{"compound": "CrCuFeNi (110) surface", "space_group": "P4mm, no. 99", "system": "3.4 Å thick layer", "method": "DFT-PBE", "work function Φ [eV]": 4.5}
{"compound": "PbSb2O6-type calcium metaantimonate (11-20) surface", "space_group": "P-31m, no. 162", "system": "5.3 Å thick layer", "method": "DFT-r2SCAN", "electron affinity [eV]": 4.3}